DFT results

When the reaction F* + Hf(NEtMe)4 → NEtMe* + HfF(NEtMe)3 (Hf(NEtMe)4 = tetrakis(ethylmethylamido)hafnium) on F-covered TiN(111) with all sites of the next N plane occupied by F (0.93 nm² of surface per supercell) is calculated with r2SCAN+rVV10 (remark: a structure isn't fully relaxed; crowded by its periodic images), the zero-point correction to the transition-state energy (relative to the separated reactants) is 0.11 eV.
When the reaction Ru(dmpd)* + H2 → RuH* + Hdmpd on non-crystalline Ta2O5 (OH coverage 4.7 nm⁻²) carrying the O-Ru(dmpd)* fragment of O-H* + Ru(dmpd)2 → O-Ru(dmpd)* + Hdmpd (1.27 nm² of surface per supercell) is calculated with r2SCAN+rVV10 (remark: one patch of a glass that a learned potential made; the precursor's own reaction is doubtful; the reference surface relaxed to a lower form; the saddle covers only part of the step; the slab has a lower form), the zero-point correction to the transition-state energy (relative to the separated reactants) is 0.16 eV.
When the reaction Ru(dmpd)* + H2 → RuH* + Hdmpd on amorphous WO3 with 4.1 OH per nm² (a model of tungsten's native oxide), carrying the product of O-H* + Ru(dmpd)2 → O-Ru(dmpd)* + Hdmpd (1.46 nm² of surface per supercell) is calculated with r2SCAN+rVV10 (remark: one patch of a glass that a learned potential made; the precursor's own reaction is doubtful), the zero-point correction to the transition-state energy (relative to the separated reactants) is 0.14 eV.
We ran r2SCAN+rVV10 on the reaction Ru(acac)(CO)2* + H2 → RuH(CO)2* + Hacac on Cu2O(100) with 5.6 bridging OH per nm² (a model of copper's native oxide), carrying the product of O-H* + Ru(acac)2(CO)2 → O-Ru(acac)(CO)2* + Hacac (1.43 nm² of surface per supercell) (remark: the precursor's own reaction is doubtful; the reference surface relaxed to a lower form; the surface rearranged as it relaxed) and found that its zero-point correction to the transition-state energy (relative to the separated reactants) is 0.09 eV.
When the reaction C8H20NSi* + H2O → SiMe2(nBu)(NMe2) + OH* at a full inhibitor layer of butyl(dimethylamino)dimethylsilane (bound by SiMe2(nBu)(NMe2) → SiC8H20N* + ½ H2; 1.3 per nm²) on bare (111) face of copper (1.48 nm² of surface per supercell) is calculated with r2SCAN+rVV10, the zero-point correction to the transition-state energy (relative to the separated reactants) is -0.03 eV.
We ran r2SCAN+rVV10 on the reaction O-H* + RuCp2 → O-Ru(C5H5)* + CpH (RuCp2 = bis(cyclopentadienyl)ruthenium) on α-cristobalite SiO2(101) slab terminated by single silanols at a coverage of 4.9 nm⁻² (1.63 nm² of surface per supercell) and found that its zero-point correction to the transition-state energy (relative to the separated reactants) is 0.00 eV.
When the reaction C8H20NSi* + H2 → SiMe2(nBu)(NMe2) + H* at a full inhibitor layer of butyl(dimethylamino)dimethylsilane (bound by SiMe2(nBu)(NMe2) → SiC8H20N* + ½ H2; 2.0 per nm²) on bare (110) face of molybdenum (1.54 nm² of surface per supercell) is calculated with r2SCAN+rVV10, the zero-point correction to the transition-state energy (relative to the separated reactants) is 0.03 eV.
We ran r2SCAN+rVV10 on the reaction MoO2(acac)* + H2 → MoHO2* + Hacac on amorphous TiO2 with 4.1 OH per nm² after the reaction O-H* + MoO2(acac)2 → O-MoO2(acac)* + Hacac (1.46 nm² of surface per supercell) (remark: one patch of a glass that a learned potential made; the precursor's own reaction is doubtful) and found that its zero-point correction to the transition-state energy (relative to the separated reactants) is 0.12 eV.